orthorhombic MgGeN2 (space group Pna21), Co dopant on a Ge site, 25% Co
functional: r2SCAN
total spin magnetic moment of the cell: 5 μB
largest on-site spin moment: 2.937 μB

In3Ga3AlSb7 (space group Cm), neutral H interstitial, 42-atom cell
functional: r2SCAN
remark: doubtful
total spin magnetic moment of the cell: 0.500 μB
largest on-site spin moment: 0.031 μB

Sc6IrO12 (space group R-3), neutral Ir interstitial, 38-atom cell
functional: TM
total spin magnetic moment of the cell: 1 μB
largest on-site spin moment: 0.674 μB

YSc2N3 (space group Pmmn), C dopant on a N site (next to 4 Sc and 2 Y), 2.78% C
functional: optPBE-vdW
remark: doubtful
total spin magnetic moment of the cell: 0.477 μB
largest on-site spin moment: 0.086 μB

Ca2Al2Se5 (space group P-3m1), Ge dopant on an Al site, 1 in 8
functional: DD-r2SCANH
remark: doubtful
total spin magnetic moment of the cell: 0.500 μB
largest on-site spin moment: 0.097 μB

Ga4Al3N3P4 (space group Cm), neutral N vacancy defect (next to 1 Al and 3 Ga), 42-atom cell
functional: r2SCANh
remark: doubtful
total spin magnetic moment of the cell: 0.500 μB
largest on-site spin moment: 0.054 μB

Ga3Al5N8 (space group Pm), Mg dopant on an Al site (site 3 of 4), 1 in 10
functional: LDA
remark: doubtful: the moment doesn't fit the electron count, so bands are partly filled on this k-mesh
total spin magnetic moment of the cell: 0.525 μB
largest on-site spin moment: 0.114 μB

wolframite-type NiMoO4, Hf dopant on a Ni site, 1 in 4
functional: TM
remark: not the ground state
total spin magnetic moment of the cell: 4 μB
largest on-site spin moment: 1.456 μB